Ir1 P3 Si3 [Cm, monoclinic] by r²SCAN+rVV10 -> net moment 0.00 μB/atom
LiHg(BF4)F2 [P1] by r2SCAN -> density 4.55 g/cm³, cohesive energy 4.10 eV/atom
Br5 Pt1 Rh1 Se1 [P-1, triclinic] by r²SCAN+rVV10 -> density 6.24 g/cm³, energy above competing phases 6 meV/atom, cohesive energy 3.21 eV/atom
H4 Ta1 Ti1 [Pmmn, orthorhombic] by r2SCAN -> density 8.72 g/cm³, energy above competing phases 5 meV/atom, cohesive energy 4.01 eV/atom, states at Fermi level 0.32 per eV per atom
B2 Ba2 O5 [P-1, triclinic] by r²SCAN+rVV10 -> density 4.54 g/cm³, cohesive energy 6.49 eV/atom
Be2 Cu1 Ti1 [P4/mmm, tetragonal] by r²SCAN+rVV10 -> computed band gap 0.00 eV
(C4H5O2N3)(NH3) [P1, triclinic] by the Bethe-Salpeter equation (on r²SCAN's bands) -> binding energy of the lowest singlet exciton by the Bethe-Salpeter equation 1.241 eV, height of the first bright exciton above the lowest singlet 0.000 meV, splitting between the lowest singlet and triplet excitons 1903.5 meV
Ag4 Cu2 Mg1 Pr2 [C2/m, monoclinic] by a learned potential, Reuss's bound at 300 K, on a structure that the potential relaxed and DFT didn't -> Reuss bulk modulus at 300 K by a learned potential 73.7 GPa
Cu1 Fe1 S2 [I-42d, tetragonal] by r²SCAN+rVV10 -> density-of-states mass of the electrons 1.81 mₑ, electron mass in the lightest direction 1.27 mₑ, electron mass in the heaviest direction 1.78 mₑ, electrons' distance to the next band at their edge 0.28 eV, density-of-states mass of the holes 1.85 mₑ, hole mass in the lightest direction 0.79 mₑ
Li1 Rh1 Se2 [R-3m, rhombohedral] by r2SCAN -> volume 18.4 Å³/atom
La2Si6O15 [P63/m] by r2SCAN -> energy of formation -3.21 eV/atom
MoMn2B4 [Immm] by PBE -> lowest plasma frequency of any direction 3.55 eV, highest plasma frequency of any direction 4.55 eV, root-mean-square Fermi velocity 4.33 10⁵ m/s, resistivity times mean free path 13.1 10⁻¹⁶ Ω m², resistivity times mean free path, along the best axis 10.4 10⁻¹⁶ Ω m², resistivity times mean free path, along the worst axis 17.7 10⁻¹⁶ Ω m²
C3 La3 V1 [Cmcm, orthorhombic] by r2SCAN -> volume 19.4 Å³/atom
Cs2 P2 Pd1 [Cmcm, orthorhombic] by r²SCAN, of the electrons alone, at long wavelengths -> birefringence 0.781, refractive index 2.584
Hg1 I2 [P-3m1, trigonal] by r²SCAN+rVV10, averaged at 300 K -> mean hole mass 0.78 mₑ; vs expt.: Hg1 I2 (phase not stated): hole mass 1.03 m_e (single crystal, in the basal plane, 1.2 K, cyclotron resonance)
Ag1 Au1 Br2 Cl2 [C2/c, monoclinic] by HSE06 with spin-orbit coupling -> computed band gap 1.62 eV